Computed values

According to r2SCAN, CoNiSi [#62] (remark: the magnetic order is undecided) has a largest site-resolved magnetic moment of 1.20 μ_B, a net magnetization of 0.00 T, an abs((N_↑ − N_↓)/(N_↑ + N_↓)) at EF of 0.00 % and an energy of the lowest non-ferromagnetic order relative to the ferromagnetic state of -2 meV per magnetic atom.

According to r2SCAN+rVV10, beta-V2O5 [#11] has a hole polaron level above the VBM of 0.96 eV and an energy gain upon hole self-trapping of 0.322 eV.

According to r2SCAN, a (01-15)-oriented surface of Mo7Cr [#166] has a vacuum work function of 4.0 eV.

According to a hydrogen-like model (on r2SCAN's band mass), the Ge(Cu) defect in Cu2HgIn2S5 [#8] (remark: a hydrogen-like estimate) has an EC − ED of 0.01 eV.

According to r2SCAN, cubic InP [#216] has a modulus of elasticity in shear of 34 GPa and a modulus of elasticity of 88 GPa. When it is measured, the shear modulus is 34 GPa and the Young's modulus is 89 GPa.

At the r2SCAN level, the (001) surface of CoZr15O32 [P1] shows a surface formation energy of 1.3 J/m².

According to r2SCAN with spin-orbit coupling, ΔSCF scaled to measurement, Mg5SeS4 [I4/mmm] has a Sb³⁺ ¹S_0 → ³P_1 absorption energy of 3.01 eV and a Sb³⁺ emission band position of 2.22 eV.

At the r2SCAN+U, scaled to measurement level, MgCl6 [C2/m] shows a r²SCAN+U emission energy Eem of Mn²⁺ of 1.94 eV.